Simulation summary

zinc-blende GaAs in F-43m, As on Ga's site next to Zn on Ga's site, charge -1, atom: As with 3 Ga at 2.42 to 2.43 Å and 1 Zn at 2.43 Å, 2.4 Å from the defect; r2SCAN ΔSCF (remark: such values missed their lab check; one k-point can split like atoms by about 0.3 eV); As 3d XPS chemical shift relative to the defect-free host: -0.48 eV; initial-state component of the arsenic 3d XPS chemical shift, referenced to the defect-free host: -0.51 eV; final-state relaxation contribution to the As 3d BE shift from the perfect-lattice value: 0.03 eV